First-principles data

1. imiterite (Ag2HgS2) (P21/c): HSEsol calculated VBM–CBM gap 1.39 eV
2. MoRbTeO6 (11-20) (No. 149), slab thickness = 8.0 Å: TM (remark: doubtful: it includes the strain energy of another functional's geometry) specific surface energy 0.33 J/m2
3. Ga4Mn5V (110) (No. 123), slab thickness = 4.0 Å: PBEsol+DMFT largest screened d-shell local moment in the paramagnetic phase 3.510 μ_B, maximum short-time (τ = 0) d-shell moment 3.655 μ_B
4. RbNa4I5 (C2/m), (010) surface, 6.9 Å film: HSE03 calculated Eg (direct) 3.671 eV